Ge4Li9 (space group P6_3/mmc), +1.2% uniaxial strain along [0001] | PET-MAD-S 1.6 (machine-learned potential) | ΔE vs. the undeformed cell: 0.731 meV atom⁻¹ | stress along the uniaxial loading direction (positive for tension): 1.242 GPa
novgorodovaite (CaCH2O3Cl), +2% biaxial strain in the (001) plane | DFT-PBE | ΔE vs. the undeformed cell: 3.070 meV atom⁻¹ | ⟨σ∥⟩ (tension positive): 2.191 GPa
GeBiSbS4, sheet, +1% uniaxial strain in its plane, at right angles to a shortest lattice vector | rev-vdW-DF2 | ΔE vs. the undeformed cell: 0.434 meV atom⁻¹ | σ2D (uniaxial, tensile positive): 0.829 N/m
zinc-blende AlAs (space group F-43m), +4.5% shear strain between [001] and [110] | PET-OMat-S (machine-learned potential) | ΔE vs. the undeformed cell: 7.561 meV atom⁻¹ | stress in shear: 2.313 GPa
CSnZr2 MAX phase, +0.8% uniaxial strain along [11-20] | PET-MAD-S 1.6 (machine-learned potential) | ΔE vs. the undeformed cell: 0.628 meV atom⁻¹ | stress along the uniaxial loading direction (positive for tension): 1.419 GPa
CdSSeZn (space group P3m1), -1.2% uniaxial strain along [0001] | DFT (LDA) | ΔE vs. the undeformed cell: 0.982 meV atom⁻¹ | stress along the uniaxial loading direction (positive for tension): -1.098 GPa
ZrMoN2 (space group P-3m1), +1.5% biaxial strain in the (11-20) plane, other dimensions held | PET-MAD-S 1.6 (machine-learned potential) | ΔE vs. the undeformed cell: 10.33 meV atom⁻¹ | ⟨σ∥⟩ (tension positive): 9.543 GPa
Cd8S4Se3Te (space group Pm), +1% uniaxial strain along [001] | DFT-PBE | ΔE vs. the undeformed cell: 0.496 meV atom⁻¹ | stress along the uniaxial loading direction (positive for tension): 0.561 GPa
Co2Si6Zr (space group P-3m1), +1% biaxial strain in the (11-20) plane | PET-OMAD-S (machine-learned potential) | ΔE vs. the undeformed cell: 2.296 meV atom⁻¹ | ⟨σ∥⟩ (tension positive): 2.521 GPa
CoSb3 (space group Im-3), +0.5% uniaxial strain along [111] | DFT-r2SCAN | ΔE vs. the undeformed cell: 0.247 meV atom⁻¹ | stress along the uniaxial loading direction (positive for tension): 0.722 GPa
ordered Sn0.5Si0.5O2 (space group Cmmm), -1% biaxial strain in the (001) plane | DFT-PBE | ΔE vs. the undeformed cell: 2.476 meV atom⁻¹ | ⟨σ∥⟩ (tension positive): -3.964 GPa
ISe8Ta2 (space group I422), -1.6% biaxial strain in the (001) plane | DFT-PBEsol | ΔE vs. the undeformed cell: 2.810 meV atom⁻¹ | ⟨σ∥⟩ (tension positive): -1.151 GPa
CaCdSn2 (space group P4/mmm), -1.2% biaxial strain in the (001) plane | PET-OMat-S (machine-learned potential) | ΔE vs. the undeformed cell: 2.158 meV atom⁻¹ | ⟨σ∥⟩ (tension positive): -1.118 GPa
ordered W0.5Mo0.5N (space group Pmc2_1), -1.6% biaxial strain in the (010) plane | DFT-PBEsol (remark: doubtful) | ΔE vs. the undeformed cell: 12.20 meV atom⁻¹
GaAl4P5 (space group I-4m2), -1% biaxial strain in the (001) plane | PET-MAD-S 1.6 (machine-learned potential) | ΔE vs. the undeformed cell: 1.641 meV atom⁻¹ | ⟨σ∥⟩ (tension positive): -1.301 GPa
ordered Mg0.6Zn0.4O (space group R-3m), -1% uniaxial strain along [1-100] | DFT-PBEsol | ΔE vs. the undeformed cell: 0.777 meV atom⁻¹ | stress along the uniaxial loading direction (positive for tension): -2.642 GPa
HfZr3O8 (space group P1), -4.5% biaxial strain in the (001) plane | MACE-MPA-0+D3(BJ) (machine-learned potential) | ΔE vs. the undeformed cell: 54.98 meV atom⁻¹ | ⟨σ∥⟩ (tension positive): -16.99 GPa
Mg3SSe2 (space group P3m1), -1.5% uniaxial strain along [11-20], other dimensions held | DFT-PBE | ΔE vs. the undeformed cell: 1.456 meV atom⁻¹ | stress along the uniaxial loading direction (positive for tension): -1.192 GPa
ordered Zr0.5Hf0.5O2 (space group P-4m2), -1% biaxial strain in the (001) plane | RPBE | ΔE vs. the undeformed cell: 4.102 meV atom⁻¹ | ⟨σ∥⟩ (tension positive): -5.304 GPa
rhombohedral FeF3 (space group R-3c), +3.38% shear strain between [11-20] and [1-100] | MACE-MPA-0 (machine-learned potential) | ΔE vs. the undeformed cell: 2.420 meV atom⁻¹ | stress in shear: 1.586 GPa
WMoS4 (space group P-6m2), +3.6% uniaxial strain along [0001] | DFT (LDA) | ΔE vs. the undeformed cell: 2.278 meV atom⁻¹ | stress along the uniaxial loading direction (positive for tension): 1.300 GPa
AlGaInP3 (space group Cm), +1.6% biaxial strain in the (100) plane | MACE-MPA-0 (machine-learned potential) | ΔE vs. the undeformed cell: 5.676 meV atom⁻¹ | ⟨σ∥⟩ (tension positive): 2.474 GPa
GeO6SnZn2 (space group R3), -3% biaxial strain in the (0001) plane | rigid-ion Morse (force field) | ΔE vs. the undeformed cell: 24.32 meV atom⁻¹ | ⟨σ∥⟩ (tension positive): -13.18 GPa
Al5N6Y (space group P3m1), +1.5% biaxial strain in the (11-20) plane | PET-OMat-S+D3(BJ) (machine-learned potential) | ΔE vs. the undeformed cell: 5.471 meV atom⁻¹ | ⟨σ∥⟩ (tension positive): 5.113 GPa